First-principles data

HSEsol gives a neutral magnesium self-interstitial in Mg14InSn [P4/mmm, no. 123] (32-atom supercell) a density of states within about 0.4 eV of the Fermi level of 0.351 states/eV per atom.